Task: estimate the HSE06 result for Na4Br3Cl in Pm-3m (at 1.5 GPa).
Answer: calculated smallest direct gap 5.714 eV

Task: estimate the PW91 result for HfGeSi2O8 in Pmmm.
Answer: calculated smallest direct gap 1.841 eV